Crystal	Symmetry	Case	Functional	Remark	Result
2H-MoS2	P6_3/mmc	Li at the Mo position	HSE06 hybrid DFT	further charges may be stable	0–0 transition energy for hole capture starting from charge state -2 0.90 eV; relaxation energy for hole capture in charge state -2 0.04 eV; photoluminescence peak energy for radiative recombination of a valence-band hole with the defect in charge state -2 0.86 eV; full width at half maximum of the emission band at 300 K for hole capture at charge -2 0.11 eV
zinc-blende GaAs	F-43m	As on Ga's site	HSE06 hybrid DFT	-	0–0 transition energy for hole capture starting from charge state 0 0.81 eV; relaxation energy for hole capture in charge state 0 0.19 eV; average phonon energy for hole capture in charge state 0 25 meV; photoluminescence peak energy for radiative recombination of a valence-band hole with the defect in charge state 0 0.62 eV; full width at half maximum of the emission band at 300 K for hole capture at charge 0 0.24 eV